Computed values

[r2SCAN+rVV10] HfTiTe4 (space group P2/m): DOS near EF (about ±0.4 eV) = 0.383 states/eV per atom
[HISS] Sc2LaO4 (space group No. 141), Sc-site Mo (Mo_Sc), substituted fraction x = 1/8: DOS near EF (about ±0.4 eV) = 0.002 states/eV per atom, net spin magnetization integrated over the cell = 1 Bohr magnetons, maximum spin magnetic moment on a single atom = 1.165 Bohr magnetons
[r2SCAN meta-GGA] Ni4La2SbAs3 (space group No. 115), Sb-site Pb (Pb_Sb), substituted fraction x = 1/4: DOS near EF (about ±0.4 eV) = 0.538 states/eV per atom
[r2SCAN meta-GGA] CuTi4Se8 (space group No. 119), neutral N in an interstitial position (N_i), simulation box of 26 atoms: DOS near EF (about ±0.4 eV) = 0.424 states/eV per atom
[DFT (PBEsol)] TaTi6SiC4 (space group No. 187): DOS near EF (about ±0.4 eV) = 0.449 states/eV per atom
[DFT (PBEsol)] Ti5NbO12 (space group No. 12), neutral Ti vacancy (V_Ti) (site 3 of 3), simulation box of 36 atoms: DOS near EF (about ±0.4 eV) = 0.348 states/eV per atom
[rev-vdW-DF2] In3Pd12W (space group No. 123): DOS near EF (about ±0.4 eV) = 0.526 states/eV per atom
[HSE06 hybrid DFT] A15-type V3Ge, Ge-site Cd (Cd_Ge), substituted fraction x = 1/8: DOS near EF (about ±0.4 eV) = 0.781 states/eV per atom